Relaxed structures from a DFT study of the etch step (*Ge)(*GeH)GeF2 + HF(g) + H2O(g) → (*GeH)GeF3 + *GeH + H2O(g) (HF breaking the Ge-Ge back bond, with H2O as the proton's relay; once the site has reacted with 1 HF) on Ge(110), with one H on each top Ge atom

They can include metastable forms, forms that only their symmetry keeps from distorting, and reference structures, such as a clean host or a free molecule. Many lattices were held, and may come from another functional. Learned potentials proposed many of the starting structures, and made any amorphous part.

A slab (3 F, 60 Ge, 27 H and 1 O atoms), relaxed in r2SCAN+rVV10 with the first 24 atoms held:
91
Lattice="11.9997 0 0 0 11.3135 0 0 0 27.5" pbc="T T F"
H 2 0.518 6
H 6 0.518 6
H 10 0.518 6
H 0 3.724 6
H 4 3.724 6
H 8 3.724 6
H 2 6.175 6
H 6 6.175 6
H 10 6.175 6
H 0 9.381 6
H 4 9.381 6
H 8 9.381 6
Ge 2 1.414 7.253
Ge 6 1.414 7.253
Ge 10 1.414 7.253
Ge 0 2.828 7.253
Ge 4 2.828 7.253
Ge 8 2.828 7.253
Ge 2 7.071 7.253
Ge 6 7.071 7.253
Ge 10 7.071 7.253
Ge 0 8.485 7.253
Ge 4 8.485 7.253
Ge 8 8.485 7.253
Ge 0.003 4.238 9.234
Ge 4.008 4.236 9.236
Ge 7.995 4.236 9.242
Ge 2.006 5.657 9.232
Ge 6.002 5.662 9.24
Ge 9.999 5.653 9.233
Ge 4.01 9.9 9.247
Ge 7.991 9.901 9.244
Ge 11.991 9.916 9.221
Ge 2.005 11.302 9.232
Ge 9.988 11.309 9.228
Ge 5.998 0.01 9.265
Ge 2.008 1.377 11.24
Ge 9.995 1.375 11.239
Ge 0 2.783 11.2
Ge 3.997 2.804 11.224
Ge 8.002 2.797 11.228
Ge 1.991 7.136 11.177
Ge 6.009 7.083 11.231
Ge 10.003 7.09 11.207
Ge 11.99 8.522 11.215
Ge 6.002 1.384 11.32
Ge 4.017 8.517 11.27
Ge 8.005 8.505 11.257
Ge 11.989 4.227 13.149
Ge 3.918 4.339 13.11
Ge 1.921 5.703 13.114
Ge 8.004 4.238 13.185
Ge 5.992 5.634 13.193
Ge 10.006 5.64 13.16
Ge 0.016 9.887 13.25
Ge 4.018 9.867 13.342
Ge 8.02 9.857 13.316
Ge 2.026 11.299 13.268
Ge 10.013 11.296 13.262
Ge 6.025 11.291 13.377
H 5.128 2.345 14.942
Ge 1.994 1.452 15.219
Ge 10.11 1.454 15.203
Ge 0.048 2.871 15.155
Ge 8.208 2.94 15.225
Ge 3.765 3.077 15.154
Ge 1.959 6.989 15.158
Ge 6.007 6.977 15.208
Ge 10.031 6.987 15.17
Ge 3.979 8.316 15.247
Ge 8.026 8.336 15.244
Ge 11.997 8.418 15.199
Ge 6.506 1.252 15.519
F 4.482 11.246 16.127
H 0.024 3.793 16.398
H 3.905 3.921 16.431
H 1.911 6.022 16.367
H 6.015 6.022 16.428
H 10.091 6.051 16.403
F 7.362 11.224 16.35
H 10.118 0.601 16.49
H 1.961 0.655 16.535
H 8.264 3.871 16.455
H 11.991 9.296 16.474
H 3.897 9.015 16.616
H 8.094 9.083 16.59
F 5.893 1.826 17.134
H 4.769 11.002 17.068
H 6.196 10.363 18.103
H 5.699 0.467 18.321
O 5.394 10.851 18.336

A slab (3 F, 60 Ge, 27 H and 1 O atoms), relaxed in r2SCAN+rVV10 with the first 24 atoms held:
91
Lattice="11.9997 0 0 0 11.3135 0 0 0 27.5" pbc="T T F"
H 2 0.518 6
H 6 0.518 6
H 10 0.518 6
H 0 3.724 6
H 4 3.724 6
H 8 3.724 6
H 2 6.175 6
H 6 6.175 6
H 10 6.175 6
H 0 9.381 6
H 4 9.381 6
H 8 9.381 6
Ge 2 1.414 7.253
Ge 6 1.414 7.253
Ge 10 1.414 7.253
Ge 0 2.828 7.253
Ge 4 2.828 7.253
Ge 8 2.828 7.253
Ge 2 7.071 7.253
Ge 6 7.071 7.253
Ge 10 7.071 7.253
Ge 0 8.485 7.253
Ge 4 8.485 7.253
Ge 8 8.485 7.253
Ge 2.006 0.005 9.237
Ge 9.99 0.018 9.235
Ge 11.993 4.219 9.223
Ge 8.008 4.251 9.244
Ge 1.988 5.609 9.205
Ge 6.002 5.648 9.235
Ge 10.014 5.648 9.221
Ge 4.007 9.913 9.225
Ge 7.996 9.913 9.234
Ge 11.99 9.931 9.213
Ge 6.008 0.028 9.288
Ge 4.013 4.214 9.274
Ge 1.904 7.06 11.141
Ge 3.931 8.37 11.108
Ge 2.028 1.42 11.231
Ge 10.004 1.433 11.229
Ge 0.023 2.828 11.226
Ge 5.994 7.05 11.234
Ge 10.007 7.066 11.199
Ge 8.002 8.452 11.19
Ge 11.967 8.531 11.192
Ge 6.068 1.459 11.318
Ge 4.011 2.852 11.339
Ge 8.041 2.887 11.281
H 5.262 10.194 12.931
Ge 3.75 9.649 13.142
Ge 1.994 0.048 13.25
Ge 10.009 0.027 13.226
Ge 0.024 4.295 13.173
Ge 10.019 5.679 13.2
Ge 1.957 5.774 13.181
Ge 11.998 9.944 13.195
Ge 8.008 4.29 13.306
Ge 3.93 4.355 13.3
Ge 5.979 5.676 13.253
Ge 8.153 9.716 13.259
Ge 6.461 0.133 13.405
F 5.822 2.762 13.929
H 5.009 1.793 14.063
O 4.608 0.793 14.151
H 4.598 0.64 15.121
Ge 0.065 2.891 15.136
Ge 2.021 1.511 15.243
Ge 10.167 1.475 15.18
Ge 10.079 7.038 15.212
Ge 5.994 7.081 15.228
Ge 1.915 7.154 15.21
Ge 3.972 8.437 15.236
Ge 11.96 8.572 15.193
Ge 8.057 8.358 15.288
Ge 8.347 3.087 15.422
Ge 3.52 3.417 15.515
Ge 6.998 1.133 15.681
H 4.8 3.274 16.343
H 2.59 4.379 16.281
H 10.297 0.6 16.441
H 11.977 3.784 16.396
H 10.203 6.105 16.44
H 3.976 9.487 16.374
H 11.927 9.492 16.436
H 1.973 0.607 16.499
H 5.947 6.146 16.463
H 1.798 6.26 16.46
H 8.086 9.271 16.521
F 5.445 0.926 16.566
H 8.621 3.98 16.651
F 7.87 0.117 16.828

A slab (3 F, 60 Ge, 27 H and 1 O atoms), relaxed in r2SCAN+rVV10 with the first 24 atoms held:
91
Lattice="11.9997 0 0 0 11.3135 0 0 0 27.5" pbc="T T F"
H 2 0.518 6
H 6 0.518 6
H 10 0.518 6
H 0 3.724 6
H 4 3.724 6
H 8 3.724 6
H 2 6.175 6
H 6 6.175 6
H 10 6.175 6
H 0 9.381 6
H 4 9.381 6
H 8 9.381 6
Ge 2 1.414 7.253
Ge 6 1.414 7.253
Ge 10 1.414 7.253
Ge 0 2.828 7.253
Ge 4 2.828 7.253
Ge 8 2.828 7.253
Ge 2 7.071 7.253
Ge 6 7.071 7.253
Ge 10 7.071 7.253
Ge 0 8.485 7.253
Ge 4 8.485 7.253
Ge 8 8.485 7.253
Ge 2.003 0.007 9.243
Ge 9.991 0.018 9.235
Ge 0 4.22 9.224
Ge 8.007 4.251 9.245
Ge 1.991 5.62 9.213
Ge 10.017 5.643 9.218
Ge 5.999 5.652 9.238
Ge 4.004 9.916 9.229
Ge 8 9.912 9.229
Ge 11.989 9.929 9.215
Ge 6.007 0.021 9.275
Ge 4.009 4.217 9.271
Ge 3.945 8.397 11.137
Ge 2.023 1.414 11.246
Ge 10.002 1.434 11.228
Ge 0.021 2.825 11.226
Ge 1.914 7.072 11.157
Ge 5.999 7.058 11.237
Ge 10.013 7.056 11.195
Ge 8.016 8.447 11.178
Ge 11.967 8.531 11.198
Ge 6.056 1.454 11.291
Ge 4.002 2.852 11.33
Ge 8.033 2.881 11.278
H 5.278 10.142 13.149
Ge 10.014 0.03 13.225
Ge 0.008 4.286 13.175
Ge 10.006 5.668 13.195
Ge 1.943 5.764 13.188
Ge 3.711 9.631 13.207
Ge 8.169 9.724 13.23
Ge 11.995 9.94 13.204
Ge 1.978 0.059 13.285
Ge 6.436 0.099 13.348
Ge 7.989 4.284 13.302
Ge 3.925 4.354 13.294
Ge 5.97 5.683 13.252
F 5.881 2.806 13.851
O 4.515 0.916 14.02
H 4.98 1.859 13.955
H 4.475 0.74 14.983
Ge 10.12 1.463 15.195
Ge 0.012 2.898 15.151
Ge 10.051 7.03 15.202
Ge 1.87 7.119 15.232
Ge 5.986 7.081 15.232
Ge 11.934 8.56 15.196
Ge 1.969 1.527 15.279
Ge 3.931 8.392 15.287
Ge 8.044 8.369 15.259
Ge 8.277 3.044 15.408
Ge 3.506 3.41 15.51
Ge 6.894 1.094 15.631
H 4.8 3.238 16.314
H 2.622 4.402 16.292
H 10.242 0.578 16.45
H 11.929 3.805 16.403
H 10.159 6.101 16.435
H 3.936 9.445 16.421
H 11.9 9.474 16.444
H 1.915 0.627 16.537
F 5.322 0.868 16.473
H 5.981 6.139 16.463
H 1.721 6.218 16.474
H 8.094 9.274 16.496
H 8.514 3.915 16.662
F 7.756 0.084 16.79

A slab (3 F, 60 Ge, 27 H and 1 O atoms), relaxed in r2SCAN+rVV10 with the first 24 atoms held:
91
Lattice="11.9997 0 0 0 11.3135 0 0 0 27.5" pbc="T T F"
H 2 0.518 6
H 6 0.518 6
H 10 0.518 6
H 0 3.724 6
H 4 3.724 6
H 8 3.724 6
H 2 6.175 6
H 6 6.175 6
H 10 6.175 6
H 0 9.381 6
H 4 9.381 6
H 8 9.381 6
Ge 2 1.414 7.253
Ge 6 1.414 7.253
Ge 10 1.414 7.253
Ge 0 2.828 7.253
Ge 4 2.828 7.253
Ge 8 2.828 7.253
Ge 2 7.071 7.253
Ge 6 7.071 7.253
Ge 10 7.071 7.253
Ge 0 8.485 7.253
Ge 4 8.485 7.253
Ge 8 8.485 7.253
Ge 9.988 0.012 9.23
Ge 0.007 4.223 9.227
Ge 8.004 4.266 9.23
Ge 1.995 5.636 9.224
Ge 10.024 5.64 9.215
Ge 5.992 5.66 9.242
Ge 3.998 9.907 9.243
Ge 7.998 9.902 9.231
Ge 11.985 9.915 9.226
Ge 2 0.005 9.251
Ge 5.999 0.008 9.261
Ge 4.009 4.227 9.263
Ge 9.992 1.431 11.214
Ge 0.009 2.821 11.223
Ge 8.018 2.881 11.238
Ge 9.999 7.017 11.213
Ge 1.931 7.089 11.176
Ge 3.957 8.447 11.207
Ge 8.015 8.416 11.165
Ge 11.958 8.513 11.215
Ge 2.016 1.415 11.258
Ge 6.061 1.442 11.265
Ge 4.008 2.848 11.31
Ge 5.985 7.053 11.252
Ge 10.013 0.017 13.196
Ge 11.97 4.247 13.196
Ge 9.955 5.613 13.222
Ge 1.892 5.758 13.197
Ge 8.165 9.719 13.183
Ge 0.001 9.947 13.201
H 5.261 10.394 13.181
Ge 1.977 0.082 13.313
Ge 7.932 4.195 13.314
Ge 3.901 4.385 13.27
Ge 5.974 5.687 13.286
Ge 3.775 9.73 13.276
Ge 6.586 0.212 13.369
H 4.511 2.098 13.899
O 4.538 1.16 14.157
H 4.496 1.159 15.141
Ge 9.967 1.437 15.17
Ge 11.875 2.865 15.182
Ge 10.02 7.019 15.194
Ge 1.883 7.151 15.21
Ge 11.914 8.54 15.166
Ge 1.873 1.551 15.31
Ge 6.002 7.117 15.27
Ge 3.944 8.426 15.317
Ge 8.058 8.424 15.251
Ge 8.029 2.903 15.436
Ge 3.368 3.491 15.516
F 6.06 10.413 15.811
Ge 6.733 0.81 15.889
H 2.455 4.553 16.141
H 10.137 0.504 16.387
H 4.642 3.42 16.362
H 11.811 3.801 16.412
H 10.148 6.116 16.443
H 11.874 9.433 16.429
H 8.437 3.916 16.548
H 6.009 6.165 16.492
H 1.709 6.286 16.476
H 8.229 9.34 16.471
H 3.836 9.376 16.522
H 1.918 0.651 16.566
F 5.188 1.244 16.684
F 7.736 0.38 17.261

A slab (3 F, 60 Ge, 27 H and 1 O atoms), relaxed in r2SCAN+rVV10 with the first 24 atoms held:
91
Lattice="11.9997 0 0 0 11.3135 0 0 0 27.5" pbc="T T F"
H 2 0.518 6
H 6 0.518 6
H 10 0.518 6
H 0 3.724 6
H 4 3.724 6
H 8 3.724 6
H 2 6.175 6
H 6 6.175 6
H 10 6.175 6
H 0 9.381 6
H 4 9.381 6
H 8 9.381 6
Ge 2 1.414 7.253
Ge 6 1.414 7.253
Ge 10 1.414 7.253
Ge 0 2.828 7.253
Ge 4 2.828 7.253
Ge 8 2.828 7.253
Ge 2 7.071 7.253
Ge 6 7.071 7.253
Ge 10 7.071 7.253
Ge 0 8.485 7.253
Ge 4 8.485 7.253
Ge 8 8.485 7.253
Ge 1.993 -0.001 9.236
Ge 6.005 0.005 9.244
Ge 9.99 0.005 9.238
Ge 0.001 4.247 9.238
Ge 4.002 4.232 9.245
Ge 8.002 4.244 9.245
Ge 5.997 5.65 9.234
Ge 2.006 5.656 9.24
Ge 10.001 5.658 9.24
Ge 4.003 9.913 9.228
Ge 7.996 9.897 9.23
Ge 11.989 9.904 9.233
Ge 2.01 1.429 11.215
Ge 9.999 1.417 11.235
Ge 4.029 2.818 11.241
Ge 7.973 2.806 11.23
Ge 11.997 2.833 11.234
Ge 1.991 7.077 11.237
Ge 6.021 7.052 11.235
Ge 9.993 7.06 11.245
Ge 4.026 8.473 11.205
Ge 8.001 8.492 11.228
Ge 11.992 8.485 11.222
Ge 5.999 1.347 11.287
Ge 1.951 0.035 13.217
Ge 3.957 4.234 13.233
Ge 7.935 4.253 13.221
Ge 1.965 5.654 13.224
Ge 7.929 9.934 13.194
Ge 11.987 9.894 13.214
Ge 9.979 11.274 13.198
Ge 11.977 4.218 13.252
Ge 5.941 5.669 13.255
Ge 9.974 5.651 13.257
Ge 3.788 9.752 13.273
Ge 6.365 0.492 13.584
H 4.967 10.837 13.726
Ge 10.082 1.345 15.194
Ge 2.04 1.383 15.237
Ge 0.05 2.757 15.218
Ge 1.921 7.032 15.239
Ge 6.001 7.091 15.233
Ge 9.962 7.122 15.214
Ge 7.973 8.521 15.181
Ge 11.974 8.488 15.203
Ge 3.833 2.996 15.326
Ge 8.4 3.088 15.335
Ge 3.937 8.387 15.291
H 5.207 2.353 15.563
H 9.09 4.179 16.202
H 2.002 0.421 16.436
H 3.531 4.032 16.421
H 7.961 9.42 16.439
H 10.007 0.472 16.465
H 0.001 3.65 16.481
H 1.863 6.118 16.483
H 6.034 6.166 16.475
H 9.984 6.267 16.503
H 3.927 9.375 16.48
H 11.997 9.401 16.452
Ge 7.051 2.344 17.209
F 6.216 0.809 17.265
H 4.312 1.077 17.999
F 5.924 3.403 18.012
O 3.564 1.666 18.163
F 8.223 2.096 18.464
H 3.982 2.431 18.575

A slab (3 F, 60 Ge, 27 H and 1 O atoms), relaxed in r2SCAN+rVV10 with the first 24 atoms held:
91
Lattice="11.9997 0 0 0 11.3135 0 0 0 27.5" pbc="T T F"
H 2 0.518 6
H 6 0.518 6
H 10 0.518 6
H 0 3.724 6
H 4 3.724 6
H 8 3.724 6
H 2 6.175 6
H 6 6.175 6
H 10 6.175 6
H 0 9.381 6
H 4 9.381 6
H 8 9.381 6
Ge 2 1.414 7.253
Ge 6 1.414 7.253
Ge 10 1.414 7.253
Ge 0 2.828 7.253
Ge 4 2.828 7.253
Ge 8 2.828 7.253
Ge 2 7.071 7.253
Ge 6 7.071 7.253
Ge 10 7.071 7.253
Ge 0 8.485 7.253
Ge 4 8.485 7.253
Ge 8 8.485 7.253
Ge 9.993 0.004 9.238
Ge 0.003 4.236 9.234
Ge 4.004 4.244 9.238
Ge 7.999 4.24 9.243
Ge 1.997 5.659 9.237
Ge 6.003 5.659 9.239
Ge 10.004 5.652 9.232
Ge 4.002 9.901 9.234
Ge 8.002 9.897 9.246
Ge 11.988 9.908 9.231
Ge 1.999 11.304 9.233
Ge 6 11.311 9.241
Ge 2.002 1.392 11.232
Ge 6 1.404 11.25
Ge 9.997 1.396 11.25
Ge 0.006 2.808 11.22
Ge 3.991 2.818 11.23
Ge 8 2.812 11.236
Ge 1.978 7.113 11.202
Ge 6.01 7.077 11.229
Ge 10.006 7.058 11.227
Ge 4.002 8.489 11.228
Ge 8.017 8.482 11.247
Ge 11.983 8.52 11.237
Ge 0.02 4.228 13.196
Ge 7.969 4.21 13.236
Ge 3.951 4.307 13.162
Ge 10.002 5.597 13.189
Ge 1.964 5.715 13.182
Ge 5.984 5.65 13.209
Ge 6.001 11.236 13.211
Ge 2.024 0.014 13.258
Ge 9.99 0.019 13.281
Ge 8.031 9.839 13.291
Ge 3.985 9.863 13.255
Ge 11.998 9.927 13.253
Ge 2.051 1.455 15.233
Ge 0.048 2.833 15.19
Ge 5.983 7.021 15.214
Ge 10.039 6.982 15.169
Ge 1.976 7.094 15.199
Ge 8.03 8.326 15.237
Ge 4.003 8.437 15.233
Ge 11.973 8.461 15.196
Ge 6.455 1.058 15.344
Ge 10.054 1.466 15.26
Ge 8.077 2.9 15.308
Ge 3.722 3.21 15.3
H 5.149 2.89 15.795
F 7.547 11.162 16.069
H 3.203 4.259 16.305
H 0.062 3.764 16.426
H 5.95 6.085 16.448
H 10.094 6.074 16.422
H 1.931 6.182 16.446
H 2.072 0.59 16.511
H 10.116 0.584 16.522
F 5.158 0.654 16.501
H 8.014 3.859 16.507
H 4.011 9.347 16.484
H 11.93 9.336 16.473
H 8.122 9.039 16.598
H 7.103 10.474 18.123
F 7.474 1.947 18.161
H 5.749 11.139 18.159
H 7.153 1.087 18.474
O 6.534 10.989 18.711

A slab (3 F, 60 Ge, 27 H and 1 O atoms), relaxed in r2SCAN+rVV10 with the first 24 atoms held:
91
Lattice="11.9997 0 0 0 11.3135 0 0 0 27.5" pbc="T T F"
H 2 0.518 6
H 6 0.518 6
H 10 0.518 6
H 0 3.724 6
H 4 3.724 6
H 8 3.724 6
H 2 6.175 6
H 6 6.175 6
H 10 6.175 6
H 0 9.381 6
H 4 9.381 6
H 8 9.381 6
Ge 2 1.414 7.253
Ge 6 1.414 7.253
Ge 10 1.414 7.253
Ge 0 2.828 7.253
Ge 4 2.828 7.253
Ge 8 2.828 7.253
Ge 2 7.071 7.253
Ge 6 7.071 7.253
Ge 10 7.071 7.253
Ge 0 8.485 7.253
Ge 4 8.485 7.253
Ge 8 8.485 7.253
Ge 9.993 0.004 9.238
Ge 0.002 4.237 9.234
Ge 4.003 4.244 9.237
Ge 7.998 4.24 9.243
Ge 1.997 5.659 9.237
Ge 6.003 5.659 9.238
Ge 10.003 5.652 9.233
Ge 4.003 9.901 9.234
Ge 8.002 9.897 9.245
Ge 11.988 9.907 9.231
Ge 1.999 11.304 9.232
Ge 6 11.311 9.241
Ge 2.002 1.393 11.23
Ge 6.001 1.405 11.248
Ge 0.006 2.809 11.22
Ge 3.991 2.818 11.227
Ge 8.002 2.811 11.237
Ge 1.978 7.115 11.202
Ge 6.012 7.077 11.229
Ge 10.005 7.057 11.229
Ge 4.004 8.489 11.229
Ge 8.017 8.485 11.248
Ge 11.981 8.519 11.237
Ge 9.999 1.396 11.25
Ge 0.021 4.227 13.198
Ge 7.972 4.207 13.239
Ge 3.951 4.31 13.156
Ge 5.988 5.647 13.207
Ge 10.003 5.597 13.192
Ge 1.964 5.716 13.181
Ge 6 11.243 13.213
Ge 2.023 0.009 13.252
Ge 9.99 0.021 13.283
Ge 8.03 9.844 13.292
Ge 3.989 9.864 13.256
Ge 11.996 9.925 13.253
Ge 2.051 1.447 15.226
Ge 0.053 2.832 15.192
Ge 5.988 7.018 15.211
Ge 10.04 6.982 15.173
Ge 1.98 7.093 15.2
Ge 8.032 8.328 15.238
Ge 4.008 8.434 15.232
Ge 11.975 8.46 15.199
Ge 6.464 1.062 15.348
Ge 10.06 1.465 15.267
Ge 8.086 2.903 15.316
Ge 3.729 3.195 15.286
H 5.165 2.859 15.752
F 7.569 11.163 16.048
H 3.236 4.235 16.314
H 0.074 3.76 16.431
H 5.952 6.084 16.447
H 10.095 6.076 16.428
H 1.938 6.178 16.444
H 2.082 0.582 16.505
F 5.186 0.646 16.525
H 10.129 0.585 16.529
H 8.019 3.863 16.513
H 4.017 9.343 16.484
H 11.936 9.336 16.475
H 8.117 9.036 16.603
H 5.823 11.134 18.118
F 7.566 1.912 18.159
H 7.156 10.424 18.161
H 7.233 1.054 18.47
O 6.58 10.977 18.706

A slab (3 F, 60 Ge, 27 H and 1 O atoms), relaxed in r2SCAN+rVV10 with the first 24 atoms held:
91
Lattice="11.9997 0 0 0 11.3135 0 0 0 27.5" pbc="T T F"
H 2 0.518 6
H 6 0.518 6
H 10 0.518 6
H 0 3.724 6
H 4 3.724 6
H 8 3.724 6
H 2 6.175 6
H 6 6.175 6
H 10 6.175 6
H 0 9.381 6
H 4 9.381 6
H 8 9.381 6
Ge 2 1.414 7.253
Ge 6 1.414 7.253
Ge 10 1.414 7.253
Ge 0 2.828 7.253
Ge 4 2.828 7.253
Ge 8 2.828 7.253
Ge 2 7.071 7.253
Ge 6 7.071 7.253
Ge 10 7.071 7.253
Ge 0 8.485 7.253
Ge 4 8.485 7.253
Ge 8 8.485 7.253
Ge 9.989 0.01 9.237
Ge 0.002 4.237 9.231
Ge 4.009 4.239 9.233
Ge 10 5.644 9.228
Ge 2.001 5.653 9.23
Ge 6.004 5.659 9.244
Ge 4.008 9.902 9.233
Ge 8 9.903 9.241
Ge 11.984 9.916 9.226
Ge 2.004 11.304 9.231
Ge 5.999 0.008 9.26
Ge 7.994 4.232 9.25
Ge 2.009 1.397 11.227
Ge 0.008 2.802 11.209
Ge 3.996 2.834 11.237
Ge 10.005 7.048 11.22
Ge 1.971 7.13 11.172
Ge 6.017 7.074 11.242
Ge 4.01 8.487 11.222
Ge 8.021 8.48 11.232
Ge 11.974 8.518 11.22
Ge 5.998 1.4 11.299
Ge 9.998 1.398 11.252
Ge 7.994 2.814 11.259
Ge 3.919 4.403 13.111
Ge 0.016 4.22 13.18
Ge 10.003 5.59 13.185
Ge 1.92 5.752 13.15
Ge 2.018 11.304 13.233
Ge 7.952 4.231 13.254
Ge 5.983 5.712 13.275
Ge 3.983 9.843 13.257
Ge 8.056 9.816 13.282
Ge 0.006 9.89 13.254
Ge 6.021 11.193 13.259
Ge 10.008 11.311 13.265
H 5.201 2.416 14.797
Ge 3.813 3.067 15.1
Ge 2.038 1.436 15.199
Ge 10.087 1.441 15.241
Ge 0.06 2.836 15.182
Ge 10.056 6.958 15.166
Ge 1.994 7.068 15.193
Ge 11.99 8.432 15.214
Ge 8.11 2.861 15.288
Ge 6.01 7.101 15.305
Ge 8.091 8.352 15.251
Ge 3.988 8.453 15.257
Ge 6.452 1.062 15.383
F 7.416 11.19 16.319
H 0.069 3.756 16.427
H 4.011 3.84 16.417
H 10.104 6.042 16.413
H 1.972 6.089 16.392
H 2.119 0.608 16.498
H 10.132 0.563 16.509
H 5.979 6.137 16.51
H 8.34 9.152 16.531
H 11.938 9.323 16.478
H 3.87 9.409 16.456
H 8.052 3.744 16.553
F 5.189 0.996 16.68
H 6.631 9.817 17.595
H 4.47 0.155 17.847
O 6.15 9.054 17.942
H 5.386 9.449 18.384
F 4.041 10.944 18.504

A slab (3 F, 60 Ge, 27 H and 1 O atoms), relaxed in r2SCAN+rVV10 with the first 24 atoms held:
91
Lattice="11.9997 0 0 0 11.3135 0 0 0 27.5" pbc="T T F"
H 2 0.518 6
H 6 0.518 6
H 10 0.518 6
H 0 3.724 6
H 4 3.724 6
H 8 3.724 6
H 2 6.175 6
H 6 6.175 6
H 10 6.175 6
H 0 9.381 6
H 4 9.381 6
H 8 9.381 6
Ge 2 1.414 7.253
Ge 6 1.414 7.253
Ge 10 1.414 7.253
Ge 0 2.828 7.253
Ge 4 2.828 7.253
Ge 8 2.828 7.253
Ge 2 7.071 7.253
Ge 6 7.071 7.253
Ge 10 7.071 7.253
Ge 0 8.485 7.253
Ge 4 8.485 7.253
Ge 8 8.485 7.253
Ge 9.99 0.008 9.238
Ge 0.003 4.235 9.234
Ge 4.008 4.24 9.233
Ge 7.998 4.233 9.247
Ge 10.003 5.646 9.23
Ge 2 5.655 9.234
Ge 6.006 5.658 9.238
Ge 4.007 9.904 9.235
Ge 8 9.901 9.248
Ge 11.985 9.914 9.227
Ge 2.002 11.303 9.23
Ge 6 0.008 9.257
Ge 2.008 1.391 11.229
Ge 0.009 2.804 11.219
Ge 3.992 2.829 11.233
Ge 1.976 7.133 11.179
Ge 6.019 7.077 11.227
Ge 10.007 7.053 11.221
Ge 4.013 8.491 11.226
Ge 8.023 8.482 11.246
Ge 11.977 8.52 11.222
Ge 6.002 1.403 11.29
Ge 10 1.391 11.257
Ge 8.003 2.812 11.251
Ge 3.915 4.389 13.11
Ge 0.019 4.238 13.186
Ge 7.962 4.229 13.239
Ge 10 5.603 13.189
Ge 5.98 5.686 13.227
Ge 1.93 5.764 13.165
Ge 2.028 11.297 13.237
Ge 3.999 9.839 13.269
Ge 8.048 9.809 13.309
Ge 0.006 9.896 13.253
Ge 6.027 11.203 13.251
Ge 10.004 11.308 13.279
H 5.222 2.448 14.852
Ge 3.816 3.073 15.115
Ge 2.047 1.437 15.195
Ge 10.098 1.456 15.242
Ge 0.072 2.847 15.179
Ge 10.047 6.969 15.181
Ge 1.995 7.088 15.214
Ge 11.982 8.443 15.216
Ge 8.12 2.876 15.279
Ge 5.994 7.014 15.27
Ge 8.043 8.312 15.272
Ge 4.019 8.434 15.268
Ge 6.466 1.076 15.362
F 7.542 11.214 16.22
H 0.087 3.757 16.431
H 3.971 3.864 16.426
H 5.962 6.005 16.433
H 10.115 6.042 16.42
H 1.971 6.105 16.41
H 2.12 0.613 16.498
H 10.163 0.593 16.519
H 8.049 3.766 16.54
H 11.927 9.341 16.475
H 3.992 9.397 16.473
H 8.166 9.065 16.602
F 5.257 0.908 16.666
H 6.962 10.58 17.87
F 5.749 7.996 18.098
H 5.938 8.927 18.315
H 5.569 10.968 18.273
O 6.291 10.384 18.545

A slab (3 F, 60 Ge and 25 H atoms), relaxed in r2SCAN+rVV10 with the first 24 atoms held:
88
Lattice="11.9997 0 0 0 11.3135 0 0 0 27.5" pbc="T T F"
H 2 0.518 6
H 6 0.518 6
H 10 0.518 6
H 0 3.724 6
H 4 3.724 6
H 8 3.724 6
H 2 6.175 6
H 6 6.175 6
H 10 6.175 6
H 0 9.381 6
H 4 9.381 6
H 8 9.381 6
Ge 2 1.414 7.253
Ge 6 1.414 7.253
Ge 10 1.414 7.253
Ge 0 2.828 7.253
Ge 4 2.828 7.253
Ge 8 2.828 7.253
Ge 2 7.071 7.253
Ge 6 7.071 7.253
Ge 10 7.071 7.253
Ge 0 8.485 7.253
Ge 4 8.485 7.253
Ge 8 8.485 7.253
Ge 1.999 -0.001 9.238
Ge 9.996 0.006 9.237
Ge 0.001 4.243 9.234
Ge 3.997 4.246 9.235
Ge 1.998 5.659 9.236
Ge 6 5.652 9.237
Ge 10.001 5.653 9.239
Ge 4 9.899 9.236
Ge 8.003 9.899 9.237
Ge 11.992 9.904 9.235
Ge 6 11.31 9.227
Ge 7.999 4.239 9.252
Ge 2.005 1.414 11.233
Ge 5.991 1.401 11.219
Ge 10.006 1.414 11.236
Ge 0.004 2.834 11.234
Ge 3.999 2.834 11.231
Ge 10.003 7.05 11.244
Ge 1.99 7.086 11.219
Ge 6.006 7.064 11.23
Ge 4.004 8.482 11.231
Ge 8.011 8.473 11.226
Ge 11.994 8.493 11.231
Ge 7.991 2.811 11.255
Ge 0 4.233 13.243
Ge 3.961 4.28 13.204
Ge 1.972 5.693 13.216
Ge 0.023 9.906 13.229
Ge 4.015 9.876 13.239
Ge 8.017 9.869 13.226
Ge 2.035 11.312 13.228
Ge 6.022 11.259 13.166
Ge 10.007 11.296 13.214
Ge 7.942 4.238 13.258
Ge 9.985 5.639 13.261
Ge 5.966 5.681 13.251
H 6.062 0.851 14.404
Ge 2.068 1.406 15.215
Ge 10.1 1.372 15.206
Ge 0.073 2.777 15.204
Ge 2.001 7.095 15.215
Ge 6.004 7.091 15.241
Ge 10.011 7.099 15.223
Ge 0.009 8.486 15.207
Ge 4.005 8.476 15.238
Ge 8.006 8.477 15.229
Ge 3.855 3.027 15.273
Ge 8.353 3.049 15.381
H 5.229 2.365 15.45
H 8.948 4.132 16.318
H 3.617 4.006 16.433
H 2.071 0.519 16.48
H 10.064 0.483 16.467
H 0.03 3.666 16.47
H 1.978 6.176 16.46
H 6.012 6.157 16.476
H 10.048 6.227 16.5
H 0 9.395 16.46
H 3.996 9.399 16.477
H 8.006 9.404 16.465
F 6.227 0.487 16.855
Ge 6.953 2.048 17.102
F 5.748 2.93 17.978
F 8.105 1.685 18.348
